Computed values

amorphous SiO₂ with 4.1 OH per 100 Å² of surface, tricarbonyl(trimethylenemethane)ruthenium adsorbed on a full inhibitor layer of butylphosphonic acid (bound by BuPO3H2 + OH* → PC4H10O3* + H2O; 3.4 per nm²), 1.45 nm² surface unit cell by r²SCAN+rVV10 (remark: one patch of a glass that a learned potential made; the slab has a lower form) -> shortest H–O distance between the molecule and an inhibitor (H in the molecule, O in the inhibitor) 2.42 Å, z-position of the precursor Ru relative to the top heavy atom of the undisturbed layer -0.8 Å, net Bader charge on the adsorbed molecule -0.01 e
bare Ru(0001) slab, methoxo(methyl)bis(methylcyclopentadienyl)hafnium adsorbed on a full inhibitor layer of acetylacetone (enol) (bound by Hacac → C5H7O2* + ½ H2; 2.5 per nm²), 1.57 nm² surface unit cell by r²SCAN+rVV10 -> shortest H–O distance between the molecule and an inhibitor (H in the molecule, O in the inhibitor) 2.34 Å, z-position of the precursor Hf relative to the top heavy atom of the undisturbed layer 0.4 Å, net Bader charge on the adsorbed molecule -0.01 e
amorphous Si₃N₄ surface with 4.3 NH₂ nm⁻² and 4.3 NH nm⁻², bis(cyclopentadienyl)ruthenium adsorbed on a full inhibitor layer of acetic acid (bound by AcOH + NH2* → C2H3O2* + NH3; 4.3 per nm²), 1.16 nm² surface unit cell by r²SCAN+rVV10 (remark: one patch of a glass that a learned potential made; the slab has a lower form) -> shortest H–O distance between the molecule and an inhibitor (H in the molecule, O in the inhibitor) 2.40 Å, z-position of the precursor Ru relative to the top heavy atom of the undisturbed layer 1.4 Å, net Bader charge on the adsorbed molecule 0.01 e